1. LiPdCu(0001) (space group P3m1): RPA, on RPBE's structures OH adsorption energy E_ads calculated within the random-phase approximation (RPA) -1.16 eV
2. Sc3Rh2In3 (space group P-62m), (10-10) surface: RPA, on RPBE's structures OH adsorption energy E_ads calculated within the random-phase approximation (RPA) -2.24 eV, RPA adsorption energy of O -2.17 eV, E_ads(O) − E_ads(OH) (RPA) 0.07 eV
3. Ag3TeS (space group P-1), (010) surface: RPA, on RPBE's structures (remark: relaxed again into space group C2/m, with a volume 30% larger than its try's) OH adsorption energy E_ads calculated within the random-phase approximation (RPA) 1.69 eV
4. TiAlSi(0 1 0) (space group Cmcm), sites: 1: RPA, on RPBE's structures OH adsorption energy E_ads calculated within the random-phase approximation (RPA) -0.43 eV
5. ZrIn₃(1 1 2) (space group I4/mmm), sites: 1: RPA, on RPBE's structures OH adsorption energy E_ads calculated within the random-phase approximation (RPA) -1.45 eV
6. Ba₂LaPd₉(0001) (space group R3̄m): RPA, on RPBE's structures OH adsorption energy E_ads calculated within the random-phase approximation (RPA) -0.67 eV
7. PdSe₂ (palladium diselenide) (space group Pa3̄), (1 0 0) surface plane: RPA, on RPBE's structures OH adsorption energy E_ads calculated within the random-phase approximation (RPA) 1.48 eV, RPA adsorption energy of O 1.98 eV, E_ads(O) − E_ads(OH) (RPA) 0.49 eV
8. RbNa3Ag8 (space group P3m1), (0001) surface, sites: 1: RPA, on RPBE's structures (remark: relaxed again to a volume 11% larger than its try's) OH adsorption energy E_ads calculated within the random-phase approximation (RPA) -0.37 eV